DFT results

[r²SCAN] InMg3Sn4Sr2 (space group #115): absolute value of eQV_zz/h at the indium nucleus = 55.0 MHz, highest zero-field quadrupole resonance frequency of the In nuclei = 9.17 MHz